DFT results

## CePdAl3 (I4mm)
PET-OMat-S (machine-learned potential) results
VRH shear modulus G: 41.81 GPa
Young's modulus (Voigt–Reuss–Hill average): 107.9 GPa
C11: 133.7 GPa
C12: 49.86 GPa
C13: 67.52 GPa
C33: 139.6 GPa

## intermetallic PtAu3, (110) surface slab, slab thickness ca. 8 Å, Miller indices {100} referred to the underlying cubic lattice
LDA results
calculated VBM–CBM gap: 0.00 eV

## intermetallic La9Ga4 (I4/m, #87)
PBEsol results
C33: 44.85 GPa
C44: 24.56 GPa
ν (Hill average): 0.328
longitudinal wave velocity of the polycrystalline aggregate: 3.090 km/s
polycrystalline transverse sound velocity: 1.565 km/s
Debye temperature from elastic constants: 170.2 K

## A15 Nb3Pt (Pm-3n, #223), ruthenium at the niobium position, substituted fraction x = 1/24
HSE06 results
density of states within about 0.4 eV of the Fermi energy: 0.791 states/eV per atom

## gallium bismuth vanadium oxide GaBiV2O8 (P-1, #2)
PBEsol results
volume per atom: 11.5 Å^3/atom

## Ba1 Nb1 O6 Pb1 Ti1 (I4/mmm, #139)
MACE-MPA-0 (machine-learned potential) results
bulk modulus B0: 159 GPa

## (010)-oriented As1 In2 P1 surface (Pmc21, #26), slab thickness = 14.6 Å
optB86b-vdW results
remark: doubtful: it includes the strain energy of another functional's geometry
surface formation energy: 0.57 J m⁻²

## (110)-oriented intermetallic Fe5Pt4Pd surface (P2/m, #10), slab thickness = 9.2 Å
HSE06 results
WF: 4.56 eV

## As3 Cd2 P1 Pb1 Sn1 (P1, #1)
WC results
volume per atom: 28.4 Å^3/atom

## I2 Se2 Zr1, phosphorus at the selenium position (site 1 of 2) in a sheet, substituted fraction x = 1/12
PBEsol results
remark: doubtful
ionisation energy: 5.28 eV

## Al1 As4 In5 Sb2 (P3m1, #156), neutral fluorine interstitial, periodic cell with 36 atoms
r2SCAN results
largest atomic shift in the host crystal: 0.288 Å

## aluminum gallium titanium oxide AlGa3Ti2O10 (Cm, #8)
PBEsol results
heat of formation: -2.56 eV atom⁻¹